Simulation summary

gaseous Te(iPr)F, name: fluoro(isopropyl)tellurium
functional: PBE0-D3(BJ)//ωB97X-D3(BJ)
remark: not checked against measurements
vertical ionization potential: 8.19 eV
adiabatic IP: 8.12 eV
VEA: 0.31 eV
adiabatic electron affinity (AEA): 1.02 eV
vertical detachment energy of the anion: 1.92 eV